{"formula": "TiGeO4", "sg": "C2/m", "case": "(110) surface, 7.0 Å film", "xc": "r²SCAN", "electron affinity [eV]": 4.7}
{"formula": "La3RuIn", "sg": "P63/mmc", "case": "(10-10) surface, 19.5 Å film", "xc": "BLYP", "density of states within about 0.2 eV of the Fermi level [states/eV per atom]": 0.807}
{"formula": "AuCu(110) surface", "sg": "Pm-3m", "case": "d_slab = 6.5 Å", "xc": "WC", "remark": "doubtful: it includes the strain energy of another functional's geometry", "surface energy [J/m²]": 1.3}
{"formula": "Co7NiCu4", "sg": "P3m1", "case": "Pd substituting for Co (site 4 of 7), 14.3% Pd", "xc": "MGGAC", "density of states within about 0.4 eV of the Fermi level [states/eV per atom]": 0.644, "spin polarisation near the Fermi level [%]": -52.52, "net spin moment of the cell [μB]": 11.3, "largest spin moment on one atom [μB]": 1.947}
{"formula": "SrMg5P4(11-20) surface", "sg": "P-3m1", "case": "d_slab = 6.3 Å", "xc": "r2SCAN+D3(BJ)-ATM", "ionization potential [eV]": 4.5}
{"formula": "MnNiF6", "sg": "R-3", "xc": "EV93", "computed widest gap near the Fermi level [eV]": 1.503, "computed gap between filled and empty levels [eV]": 1.503}
{"formula": "CaAu3Al7", "sg": "R-3c", "case": "neutral aluminum vacancy (VAl) (9-fold site), 44-site supercell", "xc": "HSE", "density of states within about 0.4 eV of the Fermi level [states/eV per atom]": 0.336}
{"formula": "RbMnP", "sg": "P4/nmm", "case": "neutral H interstitial, 24-atom cell, from the pure elements", "xc": "GGA-PBEsol", "remark": "doubtful: the run may have ended in a false, metastable or unconverged electronic or spin state", "formation energy [eV]": 0.0}
{"formula": "PuPt", "sg": "Cmcm", "case": "(001) surface, 12.7 Å film", "xc": "LDA", "remark": "doubtful: it includes the strain energy of another functional's geometry", "surface energy [J/m²]": 1.6}
{"formula": "beta-InSe", "sg": "P63/mmc", "case": "W substituting for Se, 1 in 16", "xc": "LDA", "net spin moment of the cell [μB]": 0.001, "largest spin moment on one atom [μB]": 0.000}
{"formula": "FeSi-type PdGa(001) surface", "case": "d_slab = 7.3 Å", "xc": "HSE", "density of states within about 0.2 eV of the Fermi level [states/eV per atom]": 0.266}
{"formula": "TiTa2Nb6", "sg": "C2/m", "case": "neutral Ti vacancy, 36-atom cell, from the pure elements", "xc": "HSE", "remark": "doubtful: it includes the strain energy of another functional's geometry", "formation energy [eV]": 3.1}